| Formula | Space group | System | Functional | Volume per atom [Å3/atom] |
|---|---|---|---|---|
| BeZnSe₂ | #115 | +2% [001] uniaxial strain | DFT-r2SCAN | 20.0 |